A neutral Zn-on-Cu antisite in Cu2ZnO4 (C2/c) (28-atom cell) was studied in hybrid DFT (HSE06), where its computed max. energy gap near EF equals 1.246 eV, its computed E_LUMO − E_HOMO equals 1.246 eV, its net spin magnetization integrated over the cell equals 1 μ_B and its largest atomic spin magnetic moment equals 0.200 μ_B.
Zn3AsBr2I (Pm) was studied in HSEsol, where its computed max. energy gap near EF equals 2.262 eV and its computed E_LUMO − E_HOMO equals 2.262 eV.
ScZrZn2 (110) (Fm-3m) (11.6 Å slab) was studied in hybrid DFT (HSE06), where its near-Fermi-level density of states (DOS, window half-width ≈ 0.2 eV) equals 0.585 states/eV per atom.
Titanium substituting for zirconium (Ti_Zr) in CaZrP2 (R-3m) (on 1 of 7 sublattice sites) was studied in DFT (r2SCAN), where its lattice parameter a equals 3.839 Å, its lattice parameter c equals 19.78 Å, its mean distance between the dopant and its 6 nearest neighbours equals 2.587 Å and its relative change in mean atomic volume equals -1.248 %.
Within DFT (r2SCAN), Ti4WGe3 (I4/mcm) is found to have a formation energy per atom of -0.63 eV/atom.
Al3Te4 (C2/m) was studied in SG4, where its near-Fermi-level density of states (DOS, window half-width ≈ 0.4 eV) equals 0.217 states/eV per atom.
Within vdW-DF-C09, Pt7Au2 (0001) (P-31m) (6.9 Å slab) (remark: doubtful: it includes the strain energy of another functional's geometry) is found to have a surface energy per unit area of 2.29 J/m^2.
Sc6Sn2O (0001) (P-3m1) (5.1 Å slab) was studied in DFT (r2SCAN), where its surface energy per unit area equals 1.27 J/m^2.
Within DFT (LDA), platinum substituting for silicon (Pt_Si) in wadsleyite (dimagnesium silicate) (on 1 of 8 sublattice sites) is found to have a net spin magnetization integrated over the cell of 2 μ_B and a largest atomic spin magnetic moment of 0.956 μ_B.
Within SOGGA, TiCuSn4 (P4/mcc) is found to have a near-Fermi-level density of states (DOS, window half-width ≈ 0.4 eV) of 0.647 states/eV per atom.
In3GaSb4 (I-42m) was studied in HISS, where its computed max. energy gap near EF equals 0.789 eV and its computed E_LUMO − E_HOMO equals 0.789 eV.
Within DFT (r2SCAN), a neutral palladium-on-magnesium antisite (Pd_Mg) in MgScPd6 (P4/mmm) (pure-element reservoirs, 32-atom supercell) is found to have a defect formation energy of 1.72 eV.
Within hybrid DFT (HSE06), the (100) surface of Ba2YTaO6 (I4/m) (11.8 Å film) is found to have an EA of 1.54 eV.
A neutral yttrium vacancy (V_Y) in YGa3Al2 (P-3m1) (36-site supercell) was studied in HISS (remark: doubtful), where its near-Fermi-level density of states (DOS, window half-width ≈ 0.4 eV) equals 0.326 states/eV per atom.
BaLaNi2As2 (P-3m1) was studied in DFT (r2SCAN), where its lattice parameter a equals 4.147 Å, its lattice parameter c equals 8.959 Å, its theoretical density equals 6.764 g cm⁻³, its average nearest-neighbour interatomic distance equals 2.686 Å and its min. internuclear distance equals 2.394 Å.
SrAg2Te2 (010) (C2/c) (8.8 Å slab) was studied in HISS, where its computed Eg (direct) equals 2.115 eV.
NaLi2LaP2 (10-10) (P-3m1) (11.1 Å slab) was studied in DFT (r2SCAN), where its computed electronic band gap equals 0.95 eV.
Within DFT (PBEsol), FeGa2Al6 (P-62m) is found to have a bulk elastic modulus of 91 GPa.
Within PET-OMAD-S (machine-learned potential), YScIr (Pnma) (remark: doubtful: it relaxed to a cell whose proportions differ from the given one's by over 8%) is found to have a formation energy per atom of -0.76 eV/atom.
Within DFT (PBEsol), Pt substituting for Ni in half-Heusler NiMnSb (F-43m) (1 in 8) is found to have a near-Fermi-level density of states (DOS, window half-width ≈ 0.4 eV) of 0.304 states/eV per atom, a DOS spin polarization near EF of 64.64 %, a net spin magnetization integrated over the cell of 32 μ_B and a largest atomic spin magnetic moment of 3.650 μ_B.
Ti2Ni3 (Cmcm) was studied in BEEF-vdW (remark: doubtful: it includes the strain energy of another functional's geometry), where its formation energy per atom equals -0.40 eV/atom.
A neutral arsenic vacancy (V_As) (site 1 of 3) in TeAs2 (P-3m1) (in the tellurium-rich limit, using a cell of 63 atoms) was studied in DFT (LDA) (remark: doubtful), where its defect formation energy equals 1.51 eV.
CaAg (Pm-3m) was studied in HISS, where its near-Fermi-level density of states (DOS, window half-width ≈ 0.4 eV) equals 0.552 states/eV per atom.
Indium substituting for cadmium (In_Cd) (site 4 of 5) in MgCd5S2Te4 (P1) (on 1 of 10 sublattice sites) was studied in hybrid DFT (HSE06), where its computed max. energy gap near EF equals 0.791 eV and its computed E_LUMO − E_HOMO equals 0.000 eV.